Calculated properties

crystal	symmetry	case	functional	result
RbMnSe2	I-4m2	neutral Rb vacancy, 36-atom cell	DFT (LDA)	density of states N(E) averaged over approximately EF ± 0.4 eV 0.481 states/eV per atom; spin polarisation near the Fermi level 97.47 %; cell spin magnetic moment 35 Bohr magnetons; largest local spin magnetic moment μ_spin 4.074 Bohr magnetons
Al4OsNiB4	P4/m, #83	-	vdW-DF-cx	density of states N(E) averaged over approximately EF ± 0.4 eV 0.229 states/eV per atom